Calculated properties

the gas-phase reaction CH2CHNCCH2 → CH2CN + CH2CH was studied in a collision-limit estimate on ωB97M(2)//PBE0-D3(BJ) with Lindemann falloff (remark: not checked against measurements), where its log10 of the upper-bound rate coefficient in s⁻¹ (300 °C, 100 Pa N<sub>2</sub> buffer gas) equals -7.2.
Within RPBE//r2SCAN+rVV10, the etch step (*Si)3SiCl + F(g) → Si-F-Si, with the radical bridging the two atoms whose bond has parted (F• breaking the Si-Si back bond) on Si(111), with one Cl on each top Si atom (1.15 nm² cell) (remark: not checked against measurements; its electronic state is in doubt) is found to have a reaction energy ΔE<sub>r</sub> from the isolated reactants to the product of -1.90 eV.
Within r2SCAN+rVV10, o-ZrO<sub>2</sub> (Pca2_1) anion-codoped with N (1.56% of the anion sites) and F (1.56% of the anion sites) (stress-free, Zr32O62NF cell, uniform polarization reversal with oxygen crossing the cation planes, through Pbcm) (remark: this method missed its lab check; real films switch at far lower fields) is found to have an intrinsic coercive field from max. dE/dP along the path, forward switching of 13.9 MV/cm and a homogeneous-switching coercive field from the path's steepest slope, backward of 13.7 MV/cm.
Within ωB97M-V//ωB97X-D3(BJ), the gas-phase dissociation BMe3(OMe2)⁺ → BMe2(OMe2) + CH3⁺ (remark: not checked against measurements) is found to have a fragmentation energy at 0 K of 5.77 eV.
N<sub>i</sub> in Aurivillius-phase SrBi<sub>2</sub>Ta<sub>2</sub>O<sub>9</sub> (Cmc2<sub>1</sub>) was studied in r2SCAN, where its d<sub>NN</sub>(N–O) at q = +5 equals 1.25 angstrom, its d<sub>NN</sub>(N–O) at q = +3 equals 1.24 angstrom, its d<sub>NN</sub>(N–O) at q = 0 equals 1.36 angstrom, its d<sub>NN</sub>(N–O) at q = -1 equals 1.47 angstrom and its d<sub>NN</sub>(N–Ta) at q = -3 equals 2.07 angstrom.
Within HISS, an O vacancy near the interface of orthorhombic HfO2(100) on amorphous SiO2 (3.0 Å into the amorphous SiO2 from interface 1, at a site bonded to 2 Si) (remark: one site in one model; a metastable level in HSE06; the same calculation in HSE06 missed its lab check) is found to have a defect charge transition energy (+2/+1) above the valence band edge of orthorhombic HfO<sub>2</sub> of 3.40 eV and a defect charge transition energy (+1/0) above the valence band edge of orthorhombic HfO<sub>2</sub> of 2.44 eV.
Within HSE06 ΔSCF, a Si atom (bonded to 2 O at 1.64 to 1.66 Å, 1 C at 1.97 Å and 1 Si at 2.52 Å; 1.3 Å from the defect's centre; 0.8 Å into the amorphous SiO2 from the interface) at an O vacancy with added H (charge -1; 0.8 Å into the amorphous SiO2 from the interface) in a stack of SiO<sub>2</sub> layer on the 4H-SiC(11-20) surface (remark: atoms' shifts narrowly missed their lab check; one small model of the interface; its carriers may lie in a trap of the stack's own; the passivant doesn't stay bonded at the defect; the frozen core made Si's shifts 12% too large in test molecules; includes this model's interface dipole) is found to have an E<sub>B</sub>(Si 2p) − ⟨E<sub>B</sub>⟩(Si 2p inside defect-free 4H-SiC) of 0.24 eV.
Within r2SCAN ΔSCF on r2SCAN+rVV10 geometries, a C atom (bonded to 3 H and N; one of 3 alike) of intact adsorbed NMe3 on bare monoclinic ZrO2(-111) (coverage 0.75 per nm²) (remark: not checked against measurements) is found to have a core-level C 1s binding-energy shift (relative to C bonded to 3 H and N in gaseous NMe3) of -0.14 eV, an initial-state part of the C 1s shift (relative to C bonded to 3 H and N in gaseous NMe3) of 1.27 eV and a final-state (screening) part of the C 1s shift (relative to C bonded to 3 H and N in gaseous NMe3) of -1.41 eV.
Within r2SCAN+rVV10, the reaction O-SiH(NMe2)2* + NH3 → O-Si(NH2)(NMe2)2* + H2 (co-reactant's ligand exchange; following O-H* + SiH(NMe2)3 → O-SiH(NMe2)2* + HNMe2; the grafted Si is bonded to one O of the surface) on α-cristobalite SiO<sub>2</sub>(101) with a single-silanol density of 4.9 nm⁻² (1.63 nm² cell) (remark: this method missed its lab check on barriers; a higher saddle may lie on the way) is found to have an E<sub>act</sub> (adsorbed reactants → TS) of 1.54 eV, an E<sub>TS</sub> relative to the separated reactants of 0.90 eV and a reverse barrier height measured from the adsorbed product state of 1.15 eV.
Within r2SCAN, an N dangling bond (backed by three Ga) with added OH near the interface of Al2O3 on GaN(0001) (1.3 Å into the GaN from interface 2, the N face, (000-1), of GaN against Al2O3) (remark: one site in one model; shallow levels aren't counted; a lower structure may be missing; its depth differs with its charge) is found to have a lowest-energy charge state over the entire GaN bandgap of 0.00 e.
the reaction CH3N* → CH2N* + H* on Pt(111) was studied in harmonic transition-state theory on RPBE//rev-vdW-DF2, where its log10 k<sub>f</sub>(200 °C) in s⁻¹ equals -0.1, its log10 k<sub>f</sub>(300 °C) in s⁻¹ equals 2.2, its log10 k<sub>f</sub>(400 °C) in s⁻¹ equals 3.8 and its log10 of the site-normalized backward rate constant in s⁻¹ at unit coverages, 300 °C equals 4.9.
a Ge dangling bond (backed by two Si and one Ge) near the interface of SiO2 on relaxed Si0.25Ge0.75(001) (1.4 Å into the Si0.25Ge0.75 from interface 1, total charge 0, reaction: Ge-H → bare Ge + H in a nearby bond) was studied in r2SCAN (remark: one path at one site in one model; more than one step, with one saddle converged; only H's modes are counted; the same calculation in HSE06 missed its lab check), where its zero-point energy correction to the forward activation energy, with hydrogen equals -0.069 eV, its zero-point vibrational energy (ZPVE) correction to the forward barrier height, deuterium case equals -0.049 eV, its zero-point correction to the reverse barrier with hydrogen equals -0.053 eV, its ZPVE correction to the reverse reaction barrier with D equals -0.038 eV, its zero-point energy of the products minus that of the reactants, with hydrogen equals -0.015 eV and its ZPE(final state) − ZPE(initial state), D isotope equals -0.011 eV.
Within HSE06 on r2SCAN geometries, an O atom (bonded to 3 Ga; 2.87 Å from the defect) (the lower in coupling of 2 such) at an O vacancy holding one H (charge +1; as H on metal; the missing O was bonded to 3 Ga and 1 Zn; nearest metals Ga at 1.7 Å, Ga at 2.1 Å, Ga at 2.3 Å, Zn at 2.8 Å and Ga at 3.5 Å) in amorphous Ga-Zn oxide (Ga:Zn = 5:1) (remark: such values missed their lab check; a learned potential made the glass) is found to have a nuclear quadrupole coupling constant C_Q of ¹⁷O of 5.66 MHz.
Within HSE06, an O vacancy with added H near the interface of Al2O3 on cation-terminated In0.5Ga0.5As(001) (0.1 Å into the In0.5Ga0.5As from interface 1, the upper cation-terminated (001) face of In0.5Ga0.5As against Al2O3) (remark: one site in one model; one charge is only metastable; the passivant doesn't stay bonded at the defect; includes a wider rearrangement of the stack; this method missed its lab check) is found to have a thermodynamic charge-state transition energy (+3/+1) from the valence band top of In<sub>0.5</sub>Ga<sub>0.5</sub>As of -0.59 eV.
acac* + CH<sub>3</sub>OH* → Hacac* + CH<sub>3</sub>O* on Ir(100) (Hacac: acetylacetone (enol), acac: acetylacetonate) was studied in harmonic transition-state theory on RPBE//rev-vdW-DF2 (remark: close to its periodic image, so may depend on the cell's size), where its log10 of the forward rate constant in s⁻¹ at 200 °C, per site at unit coverages equals 3.4, its log10 of the forward rate constant in s⁻¹ at 300 °C, per site at unit coverages equals 4.8, its log10 of the forward rate constant in s⁻¹ at 400 °C, per site at unit coverages equals 5.8 and its log10 of the site-normalized backward rate constant in s⁻¹ at unit coverages, 300 °C equals 5.2.
the reaction N2O* → NO* + N* on Ru(0001) precovered with 0.6 cymene per nm² (1.59 nm² cell, cymene: p-cymene) was studied in optB88-vdW//rev-vdW-DF2 (remark: the same calculation in rev-vdW-DF2 missed its lab check on clean surfaces' barriers), where its intrinsic activation energy of the surface step, from the adsorbed reactant equals 0.08 eV and its activation energy of the reverse reaction from the separately adsorbed products equals 2.33 eV.